Calculated properties

At the rev-vdW-DF2 level, the band of the O-H stretch of hydrogen-bonded OH bonded to Si (the lower in wavenumber of 2 such; one mode per cell) at the reacting site before the step O-H* + SiMe2(NMe2)2 → O-SiMe(NMe2)2* + CH4 on amorphous SiO2 with 4.1 OH/nm² (slab model with a cell area of 1.5 nm²) (remark: such values missed their lab check in r2SCAN+rVV10; one small patch, and a learned potential made the glass) shows a harmonic wavenumber of 3288 cm-1.
At the DFT-PBEsol level, the band of the symmetric Si-H stretch of SiH3 bonded to Ge (2 modes per cell) at the reacting site after the step Si2H6(g) → SiH3* + SiH3* (at two bonded surface atoms (bare Ge and bare Ge)) on otherwise H-covered Si(110) (1.3 nm² cell) (remark: the product may have lower forms) shows a harmonic wavenumber (intensity-weighted mean) of 2121 cm-1.
According to rev-vdW-DF2, the band of the bend of OH bonded to two Al and Hf (mixed with the symmetric Hf-O stretch of O bonded to two Al and Hf; the 2nd highest in wavenumber of 3 such; 2 modes per cell) at the reacting site after the step O-H* + O-HfCl3* → (O)2HfCl2* + HCl (earlier: HfCl4 binds at O-H and loses Cl as HCl) on hydroxylated α-Al2O3(0001), with 15.3 bridging OH per nm² (1.4 nm² cell) (remark: such values missed their lab check in r2SCAN+rVV10; the product may have lower forms) has a harmonic wavenumber (intensity-weighted mean) of 858 cm-1.
At the rev-vdW-DF2 level, the band of the N-H stretch of hydrogen-bonded NH bonded to two Si (mixed with the N-H stretch of weakly hydrogen-bonded NH bonded to two Si; one mode per cell) at the reacting site after the step Mo(CO)6 → Mo(CO)5* + CO on β-Si3N4(0001) with 6.0 NH2 and 6.0 NH per nm² (1.5 nm² cell) (remark: such values missed their lab check in r2SCAN+rVV10; the product may have lower forms) shows a harmonic wavenumber of 3326 cm-1.
At the DFT-PBEsol level, the band of the bend of OH bonded to two Hf and Mo (the lower in wavenumber of 2 such; one mode per cell) at the reacting site after the step Mo(CO)6 → Mo(CO)5* + CO on hydroxyl-terminated monoclinic HfO2(-111) with 2.3 terminal and 2.3 bridged OH per nm² (slab model with a cell area of 1.3 nm²) (remark: such values missed their lab check in r2SCAN+rVV10; the product may have lower forms) shows a harmonic wavenumber of 1175 cm-1.